DFT results

GaP (F-43m) with Ge on 3.12% of the P sites (7.7×10²⁰ cm⁻³) (periodic array of neutral dopants, at the undoped r2SCAN lattice, no spin-orbit coupling) was studied in r2SCAN meta-GGA (remark: the same calculation in HSE06 missed its lab check), where its optical effective mass (undoped host with as many holes in rigid bands) equals 0.456 m_e and its unscreened plasma energy (undoped host with as many holes in rigid bands) equals 1.53 eV. germanium-doped α-Ga2O3 (R-3c), 3.12% Ga-site substitution, 1.3×10²¹ cm⁻³ (non-SOC calculation, ordered array of neutral impurities, host at its undoped r2SCAN lattice constants) was studied in LAK on r²SCAN geometries (remark: the same calculation in HSE06 missed its lab check), where its optical effective mass (undoped host with as many electrons in rigid bands) equals 0.438 m_e and its unscreened plasma energy (undoped host with as many electrons in rigid bands) equals 2.02 eV.